Computed values

According to PBEsol on rescaled r²SCAN geometries, a suspended (001)-oriented film, 0.73 nm in thickness, of ZrSi₂ in #63 (number of atomic layers N = 4) (remark: not checked against measurements) has an energy ΔE above the bulk crystalline phase (T = 0 K) of 0.490 eV atom⁻¹ and an energy relative to bulk, normalised to the nominal surface area (T = 0 K) of 1.75 J/m^2.

At the PBEsol on rescaled r²SCAN geometries level, a freestanding [0001]-oriented nanowire, 1.22 nm in diameter, of Cu₂Al₃ in #164 (modeled as a periodic Al₂₄Cu₁₆ cell of 40 atoms) (remark: not checked against measurements) shows an energy ΔE above the bulk crystalline phase (T = 0 K) of 0.398 eV atom⁻¹ and an energy relative to bulk, normalised to the nominal surface area (T = 0 K) of 1.34 J/m^2.

At the r2SCAN meta-GGA level, a suspended (101̄1)-oriented film, 1.11 nm in thickness, of Ti in #194 (10-atomic-layer slab, Ti-terminated on both sides with an unrelaxed first interlayer spacing of 0.37 Å) (remark: not checked against measurements; magnetic here, unlike the bulk, perhaps spuriously) shows an energy ΔE above the bulk crystalline phase (T = 0 K) of 0.381 eV atom⁻¹ and an energy relative to bulk, normalised to the nominal surface area (T = 0 K) of 1.97 J/m^2.

According to r2SCAN meta-GGA, a free-standing 0.62 nm diameter [100] nanowire of HfN in Fm-3m (12 atoms per repeat, as Hf6N6) (remark: not checked against measurements) has an energy ΔE above the bulk crystalline phase (T = 0 K) of 1.007 eV atom⁻¹ and an energy relative to bulk, normalised to the nominal surface area (T = 0 K) of 2.20 J/m^2.

At the RPBE on rescaled r²SCAN geometries level, a suspended (111)-oriented film, 0.68 nm in thickness, of ScAl in #221 (7-layer slab, Al-terminated on both sides) (remark: not checked against measurements) shows an excess energy with respect to bulk at 0 K with metallic aluminum as the reference for surplus atoms of 0.485 eV atom⁻¹ and a nominal-area surface energy γ (0 K, excess atoms at the chemical potential of bulk Al metal) of 1.35 J/m^2.

According to PBEsol on rescaled r²SCAN geometries, a suspended (112)-oriented film, 1.22 nm in thickness, of Pt₂Si in #139 (number of atomic layers N = 6) (remark: not checked against measurements) has an energy ΔE above the bulk crystalline phase (T = 0 K) of 0.256 eV atom⁻¹ and an energy relative to bulk, normalised to the nominal surface area (T = 0 K) of 1.63 J/m^2.

At the RPBE on rescaled r²SCAN geometries level, a free-standing 0.48 nm diameter [001] nanowire of W2N in I41/amd (12 atoms per repeat, as W8N4) (remark: not checked against measurements) shows an energy ΔE above the bulk crystalline phase (T = 0 K) of 1.480 eV atom⁻¹ and an energy relative to bulk, normalised to the nominal surface area (T = 0 K) of 2.34 J/m^2.

According to r2SCAN meta-GGA, a free-standing 0.97 nm diameter [10-10] nanowire of NbSi2 in P6222 (42 atoms per repeat, as Nb14Si28) (remark: not checked against measurements) has an energy ΔE above the bulk crystalline phase (T = 0 K) of 0.767 eV atom⁻¹ and an energy relative to bulk, normalised to the nominal surface area (T = 0 K) of 2.03 J/m^2.